Computed values

Q: What does HISS give for Ru$_2$RhNiAl$_4$ [Pmm2, orthorhombic] (-1% uniaxial strain along [100])?
A: The calculated E$_{gap}$ is 0.00 eV.

Q: What does PBEsol give for V$_5$Pt [C2/m, monoclinic] (on the lattice of Ta5Pt)?
A: The lowest Γ-point phonon frequency excluding acoustic modes (imaginary reported as negative) is 68.84 cm-1.

Task: estimate the PET-MAD-S 1.6 (machine-learned potential) result for InB$_4$NP$_4$ [R3m, rhombohedral].
Answer: average volume per atom 12.5 Å^3/atom

Q: What does LDA give for Rb$_2$CaCl$_2$I$_2$ [I4/mmm, tetragonal]?
A: The average volume per atom is 34.5 Å^3/atom.

Q: What does HSE12s give for Ga4CN2O [I-42m]?
A: The calculated smallest valence-to-conduction band gap at the same k-point is 3.097 eV.

Q: What does r²SCAN give for In$_2$GaAl$_2$P$_5$ [R3m, rhombohedral]?
A: The enthalpy of formation is -0.52 eV per atom.

Q: What does PET-OMAD-S (machine-learned potential) give for Ti$_5$Cu [Cmmm, orthorhombic] (remark: doubtful: it relaxed to a cell whose proportions differ from the given one's by over 8%)?
A: The lowest Γ-point phonon frequency excluding acoustic modes (imaginary reported as negative) is 106.8 cm-1.

Q: What does vdW-DF2 give for Sn$_4$Te$_4$SeS [P2/m, monoclinic]?
A: The enthalpy of formation is -0.24 eV per atom.